Task: estimate the DFT-r2SCAN result for Ba3Sr12La (P4/mmm).
Answer: volume per atom 57 A^3/atom

Q: What does r2SCAN+rVV10 give for C13H11CuNO4 (Cc)?
A: The computed smallest direct gap is 2.00 eV.

Task: estimate the DFT-r2SCAN result for C6 Ca1 N6 O6 Ra2 (R-3, No. 148).
Answer: nearest-neighbour bond length d(C–O) 1.29 Å, nearest-neighbour bond length d(C–N) 1.35 Å, nearest-neighbour bond length d(Ca–O) 2.35 Å and nearest-neighbour bond length d(Ra–N) 2.94 Å

Task: estimate the r2SCAN+rVV10 result for Ba2PtAs3 (barium platinum arsenide) (Fmmm, No. 69).
Answer: Ba 5d PDOS at EF (states/eV/Ba atom) 0.26, Pt 5d PDOS at EF (states/eV/Pt atom) 0.37, As 4s PDOS at EF (states/eV/As atom) 0.026 and As 4p PDOS at EF (states/eV/As atom) 0.49

Q: What does r2SCAN+SOC give for C12H9Br2IN2Zn (P-1, No. 2)?
A: The hole-band spin splitting is 0.00 meV, the VB spin-splitting coefficient α is 0.00 eV Å, the spin splitting of the conduction band is 0.00 meV and the k-linear conduction-band spin-splitting coefficient is 0.00 eV Å.

Task: estimate the DFT-r2SCAN result for the Ir-In-Bi compound IrIn8Bi2 (P-1, No. 2).
Answer: average QTAIM charge of Ir -1.27 e, average QTAIM charge of In 0.23 e and average QTAIM charge of Bi -0.28 e

Task: estimate the DFT-r2SCAN result for SrPdCuSi2 (strontium palladium copper silicide) (I-4m2, No. 119).
Answer: ħω_p (intraband, unscreened) 5.52 eV, smallest principal value of unscreened ħω_p 5.16 eV, lowest plasmon excitation energy 2.74 eV, above-plasmon transparency window width 0.00 eV, Q_LSP (−ε′/ε″) at 633 nm 0.68 and solar absorptance of an opaque sample 40 %

Task: estimate the DFT-r2SCAN result for Mg5In (Amm2).
Answer: elastic stiffness C44 16.3 GPa, elastic stiffness C55 16.4 GPa and elastic stiffness C66 17.2 GPa